First-principles data

DFT-r2SCAN run on tetragonal pentaniobium trisilicide in I4/mcm, No. 140, -2.4% (110) biaxial strain finished: relative change in the (110) interplanar spacing = 1.624 %
DFT-r2SCAN run on Ti4CuAl in P4/mmm, -1.5% biaxial strain in the (110) plane finished: relative change in the (110) interplanar spacing = 1.681 %
DFT-r2SCAN run on tetragonal Mg3La4Ge in P4/mmm, No. 123, +1% (110) biaxial strain finished: relative change in the (110) interplanar spacing = -0.550 %
DFT-PBEsol run on tetragonal NbVF6 in I4/mmm, No. 139, -1% (110) biaxial strain finished: relative change in the (110) interplanar spacing = 0.145 %
DFT-HSE06 run on tetragonal CaAl2Te4 in I422, No. 97, +3% (110) biaxial strain finished: relative change in the (110) interplanar spacing = -1.638 %
DFT-r2SCAN run on tetragonal VPd7 in I4/mmm, No. 139, +2% (110) biaxial strain finished: relative change in the (110) interplanar spacing = -1.529 %
DFT-PBEsol run on tetragonal Co3Ni2 in P4/mmm, No. 123, +0.75% (110) biaxial strain finished: relative change in the (110) interplanar spacing = -0.895 %
DFT-r2SCAN run on tetragonal Ta3B2 in P4/mbm, No. 127, -3% (110) biaxial strain finished: relative change in the (110) interplanar spacing = 2.015 %
DFT-HSE06 run on chalcopyrite silver indium diselenide, -0.5% (110) biaxial strain finished: relative change in the (110) interplanar spacing = 0.494 %
DFT-PBEsol run on chalcopyrite cadmium germanium arsenide, -0.75% (110) biaxial strain finished: relative change in the (110) interplanar spacing = 0.576 %
DFT-r2SCAN run on Ta5VCr2 in I4/mmm, +4.5% biaxial strain in the (110) plane finished: relative change in the (110) interplanar spacing = -4.131 %
DFT-PBEsol run on Ti6Fe2Co3Ir in I4mm, -1.5% biaxial strain in the (110) plane finished: relative change in the (110) interplanar spacing = 1.796 %
DFT-r2SCAN run on tetragonal Nb5Ag2 in I4/mmm, No. 139, +1.2% (110) biaxial strain finished: relative change in the (110) interplanar spacing = -1.277 %
DFT-HSE06 run on chalcopyrite zinc tin phosphide in I-42d, No. 122, +1% (110) biaxial strain finished: relative change in the (110) interplanar spacing = -0.548 %
DFT-PBEsol run on Co6AlGa in P4/mmm, +1.5% biaxial strain in the (110) plane finished: relative change in the (110) interplanar spacing = -1.579 %
DFT-r2SCAN run on tetragonal Y2NiAl4Ge2 in I4/mmm, No. 139, -2.4% (110) biaxial strain finished: relative change in the (110) interplanar spacing = 1.157 %
DFT-r2SCAN run on V5Al4 in I4/mmm, -0.5% biaxial strain in the (110) plane finished: relative change in the (110) interplanar spacing = 0.393 %
DFT-r2SCAN run on Sn8GePb7 in P-4, -2.4% biaxial strain in the (110) plane finished: relative change in the (110) interplanar spacing = 2.006 %
DFT-r2SCAN run on tetragonal Y2SeO6 in I-42m, No. 121, -2% (110) biaxial strain finished: relative change in the (110) interplanar spacing = 1.555 %
DFT-r2SCAN run on stannite Cu2ZnSiS4 in I-42m, +1.6% biaxial strain in the (110) plane finished: relative change in the (110) interplanar spacing = -1.183 %
DFT-r2SCAN run on tetragonal Pt8Sn in I4/mmm, No. 139, +1.6% (110) biaxial strain finished: relative change in the (110) interplanar spacing = -2.306 %
DFT-PBEsol run on tetragonal MnCo5Ga2 in I4/mmm, No. 139, -1% (110) biaxial strain finished: relative change in the (110) interplanar spacing = 1.444 %
DFT-r2SCAN run on tetragonal Sr2HfNiO6 in P4/mmm, No. 123, -1.5% (110) biaxial strain finished: relative change in the (110) interplanar spacing = 1.093 %
DFT-r2SCAN run on tetragonal Ti4FeAu3 in P4/mmm, No. 123, +0.75% (110) biaxial strain finished: relative change in the (110) interplanar spacing = -0.946 %
DFT-PBEsol run on Co5Pd in P4/mmm, +1.5% biaxial strain in the (110) plane finished: relative change in the (110) interplanar spacing = -1.783 %
DFT-r2SCAN run on tetragonal Ru3CoAl4 in I4/mmm, No. 139, +1% (110) biaxial strain finished: relative change in the (110) interplanar spacing = -0.771 %
DFT-PBEsol run on SrNiMnGe2 in I-4m2, -1% biaxial strain in the (110) plane finished: relative change in the (110) interplanar spacing = 0.938 %
DFT-r2SCAN run on tetragonal Mg5Zr4 in I4/mmm, No. 139, +1% (110) biaxial strain finished: relative change in the (110) interplanar spacing = -1.037 %
DFT-r2SCAN run on tetragonal zirconium monosulfide in P4/nmm, No. 129, +3% (110) biaxial strain finished: relative change in the (110) interplanar spacing = -0.950 %
DFT-r2SCAN run on FeCuC5N6O in I4mm, -0.8% biaxial strain in the (110) plane finished: relative change in the (110) interplanar spacing = 0.248 %
DFT-HSE06 run on tetragonal SrTiO3 in I4/mcm, +0.75% biaxial strain in the (110) plane finished: relative change in the (110) interplanar spacing = -0.465 %
DFT-r2SCAN run on tetragonal ordered Ta3W0.5Mo0.5 in I4/mmm, No. 139, +0.5% (110) biaxial strain finished: relative change in the (110) interplanar spacing = -0.558 %